DFT results

NbTe3 (P21/m) | r²SCAN+D3(BJ) | density 7.263 g/cm^3 | average nearest-neighbor distance 2.847 Å | cell parameter a 5.906 Å | lattice parameter b 3.703 Å | unit cell dimension c 10.08 Å | β (conventional cell) 99.17 deg
FeIn2S4 (iron indium sulfide) (I-4), -1% (110) biaxial strain | r2SCAN | largest local magnetic moment (spin contribution) 3.411 μB | strain-induced change in total energy 1.326 meV atom⁻¹ | mean in-plane stress σ∥ (positive = tensile) -0.797 GPa
Li6PO5I (F-43m), +3% (001) biaxial strain | HSE06 | calculated band-gap energy 6.60 eV
Pt2NiCoAl6 (P3m1) | r2SCAN | volume per atom 14.8 A^3/atom
Ta3NbO10 (P1), +1.5% strain applied along the [100] axis | HSE06 | calculated band-gap energy 4.48 eV
NbZrW2C4 (P2/m) | SCAN+rVV10 | calculated band-gap energy 0.00 eV
W2Si3Ge (Amm2), -1.2% strain applied along the [100] axis | r2SCAN | cell parameter a 4.530 Å | lattice parameter b 4.591 Å | unit cell dimension c 7.912 Å | density 10.59 g/cm^3 | average nearest-neighbor distance 2.599 Å | shortest Ge–neighbor distance in the first coordination shell 2.624 Å
CuIn2BiSe2 (I-4m2) | HSE06 | formation enthalpy -0.35 eV/atom